DFT results

According to HSE06-D3(BJ)//r²SCAN+rVV10, the reaction O-V(NMe2)3* → O-VH(NMe2)2* + MeN=CH2 (β-hydride elimination; following O-H* + V(NMe2)4 → O-V(NMe2)3* + HNMe2; the grafted V is bonded to one O of the surface) on α-cristobalite SiO2(101) terminated by 4.9 non-geminal single silanol groups per nm² (1.63 nm² slab cell) (remark: not checked against measurements; the reference surface isn't in its lowest form) has an activation barrier relative to the start of the reaction pathway of 2.36 eV, an Ea,rev (from adsorbed products) of 0.71 eV and a ΔE‡_overall, largest rise from any state to a subsequent one, desorption step included of 2.42 eV.

According to RPBE//r²SCAN+rVV10, the reaction N-Si(SiCl3)Cl2* + N2H4 → N-Si(SiCl3)Cl(NHNH2)* + HCl (co-reactant's ligand exchange; following N-H* + Si2Cl6 → N-Si(SiCl3)Cl2* + HCl; the grafted Si is bonded to one NH of the surface; SiCl3 = trichlorosilyl) on β-Si3N4(0001) with mixed NH2 (6.0 per nm²) and NH (6.0 per nm²) termination (1.50 nm² slab cell) (remark: r2SCAN+rVV10 missed its lab check on barriers; a higher saddle may lie on the way) has a transition-state energy relative to the adsorbed state of 0.63 eV, a transition state energy with respect to the isolated reactants of 0.69 eV, an Ea,rev (from adsorbed products) of 0.64 eV and a ΔE‡_overall, largest rise from any state to a subsequent one, desorption step included of 0.69 eV.

According to rev-vdW-DF2//r²SCAN+rVV10, the etch step (*Ge)(*GeH)2GeF + HF(g) + HF(g) → (*GeH)2GeF2 + *GeH + HF(g) (HF breaking the Ge-Ge back bond, with a second HF as the proton's relay) on hydrogen-terminated germanium (110) with one Ge-H bond per top-layer atom (periodic slab with a lateral area of 1.36 nm²) (remark: r2SCAN+rVV10 missed its lab check on barriers; the relay never takes the proton) has an intrinsic activation barrier (referenced to the adsorbed reactants) of 1.74 eV, a barrier height relative to the separated reactants of 0.87 eV and an Ea,rev (from adsorbed products) of 1.24 eV.

At the RPBE//r²SCAN+rVV10 level, the etch step (*Si)2(*SiCl)Si• + Cl2(g) → (*Si)2(*SiCl)SiCl + Cl(g) (the dangling bond taking Cl from Cl2) on Cl/Si(100)-(2×1) with Cl-Si-Si-Cl dimers (periodic slab with a lateral area of 1.18 nm²) (remark: r2SCAN+rVV10 missed its lab check on barriers; a higher saddle may lie on the way; semilocal DFT tends to lower or remove radicals' barriers) shows an intrinsic activation barrier (referenced to the adsorbed reactants) of 0.30 eV.